Calculated properties

| Compound | Symmetry | Case | Method | Remark | Result |
|---|---|---|---|---|---|
| Zn2AsBr | R3m, no. 160 | [0001], [1-100] shear strain component = +0.75% | PET-OMat-S (machine-learned potential) | doubtful: it relaxed to a cell whose proportions differ from the given one's by over 8% | strain energy per atom 0.732 meV per atom; tangential stress -0.005 GPa |
| Fe5Co3 intermetallic | C2/m, no. 12 | +2.4% (001) biaxial strain | GGA-PBEsol | doubtful | strain energy per atom 14.60 meV per atom |
| ordered CoGe0.25Si0.75 | R3, no. 146 | [0001], [11-20] shear strain component = +1.2% | GFN1-xTB (tight binding) | - | strain energy per atom 0.433 meV per atom; tangential stress 0.989 GPa |
| Sc3In2N5 | R-3m | +1.5% biaxial strain in the (0001) plane | PET-MAD-S 1.6 (machine-learned potential) | - | strain energy per atom 7.137 meV per atom; average of the two in-plane principal stresses (tension taken as positive) 6.347 GPa |